Computed values

Compound & Space group & Case & Theory & Result & experiment \\
\hline
Al10Si2O19 & Pm & - & DFT-r2SCAN & bulk modulus B_0 125 GPa & Al5SiO9.5 (alloy, mullite, Pbam): bulk modulus = 171 GPa (single crystal, 298 K, derived from single-crystal elastic constants, Brillouin spectroscopy) \\
Li2In3Ge3 & I-4m2 & (101) surface & DFT-PBEsol & surface energy σ 0.72 J/m² & - \\